DFT results

Q: What does harmonic transition-state theory on rev-vdW-DF2 give for the reaction Al(N(CH3)2)3Cl* → Al(N(CH3)2)2Cl* + N(CH3)2* on Al-terminated γ-TiAl(110) (remark: this method missed its lab check on barriers)?
A: The log10 of the forward rate constant in s⁻¹ (200 °C) is 7.3, the log10 of the forward rate constant in s⁻¹ (300 °C) is 8.3, the log10 of the forward rate constant in s⁻¹ (400 °C) is 9.0 and the log10 of the backward rate constant in s⁻¹ (300 °C, per site at unit coverages) is 2.5.